Simulation summary

LaSbSiO6 (P-31c) was studied in DFT-r2SCAN, where its lattice thermal conductivity along a at 300 K by the Boltzmann equation in r2SCAN equals 8.97 W/(m K), its lattice thermal conductivity along b at 300 K by the Boltzmann equation in r2SCAN equals 8.97 W/(m K), its lattice thermal conductivity along c at 300 K by the Boltzmann equation in r2SCAN equals 6.32 W/(m K), its free path beyond which half of the heat is carried at 300 K by the Boltzmann equation in r2SCAN equals 23.7 nm, its mean lattice thermal conductivity with one isotope of each element at 300 K by the Boltzmann equation in r2SCAN equals 8.11 W/(m K) and its share of the heat-carrying phonons' scattering that is by four-phonon collisions at 300 K by the Boltzmann equation in r2SCAN equals 3.4 %.